r²SCAN+rVV10 predicts that Ga2Bi2Se5 (P-3m1) has a formation energy of -0.39 eV per atom.
DFT (PBEsol) gives NaLaCo4O8 (F-43m) a formation energy of -1.55 eV per atom.
rev-vdW-DF2 gives TaSn3Se8 (P-3m1) a formation energy of -0.41 eV per atom.
r2SCAN meta-GGA gives TiSi2O6 (C222) a formation energy of -3.10 eV per atom.
PET-OMat-S (machine-learned potential) gives ordered WReS1.5Te2.5 (P3m1) (remark: doubtful: it includes the strain energy of another functional's geometry) a formation energy of -0.10 eV per atom.
DFT-LDA predicts that Fe7TlN2 (P4/mmm) (remark: doubtful: it includes the strain energy of another functional's geometry) has a formation energy of -0.22 eV per atom.
DFT (PBEsol) predicts that PbSnHgTe3 (Imm2) has a formation energy of -0.22 eV per atom.
rVV10 predicts that ordered PdNiSn0.5Ge0.5 (C2/m) (remark: doubtful: it includes the strain energy of another functional's geometry) has a formation energy of -0.27 eV per atom.
rMS-RPBEl predicts that TaAlGe (Cmcm) has a formation energy of -0.22 eV per atom.
HSE06 hybrid DFT predicts that TaPt6Sn (P4/mmm) has a formation energy of -0.69 eV per atom.
r2SCAN meta-GGA predicts that Sc3CuO (Cmcm) has a formation energy of -1.44 eV per atom.
DFT (PBEsol) gives NiBiNO (P4/nmm) a formation energy of -0.19 eV per atom.
DFT-LDA gives Rb2MnBr4 (I4/mmm) (remark: not the ground state) a formation energy of -1.50 eV per atom.
DFT (PBEsol) gives ordered YAgSe0.75S0.25Te (Pm) a formation energy of -1.08 eV per atom.
HSE06 hybrid DFT predicts that ordered AlP0.625As0.375 (Amm2) has a formation energy of -0.69 eV per atom.
When Mo2N (phase not stated) is measured, the formation enthalpy is -19.5 kcal/mol, or -0.2819 eV/atom (298 K). MACE-MPA-0 (machine-learned potential) predicts that Mo2N (P-31m) has a formation energy of -0.29 eV per atom.
RPA@PBEsol gives MoNi5 (P-62m) (remark: doubtful: it includes the strain energy of another functional's geometry) a formation energy of -0.02 eV per atom.
r2SCAN meta-GGA predicts that V2Fe3Ni3 (Pmmm) (remark: doubtful) has a formation energy of -0.13 eV per atom.
vdW-DF-cx predicts that C24H10F24N10Ir2 (P-1) (remark: doubtful: it includes the strain energy of another functional's geometry) has a formation energy of -0.81 eV per atom.
optPBE-vdW gives CaMgCu2Sb2 (P-3m1) a formation energy of -0.45 eV per atom.
r²SCAN+rVV10 predicts that La4PtZn2Pd (Pmm2) has a formation energy of -0.64 eV per atom.
HSE06 hybrid DFT gives Ru2CoNi4 (Imm2) (remark: doubtful: it includes the strain energy of another functional's geometry) a formation energy of 0.11 eV per atom.
PET-OMat-S (machine-learned potential) gives Zr3GaC (Pm-3m) a formation energy of -0.58 eV per atom.
DFT (PBEsol) gives HgHfN2 (P3m1) (remark: doubtful: two programs disagree under PBEsol) a formation energy of -0.64 eV per atom.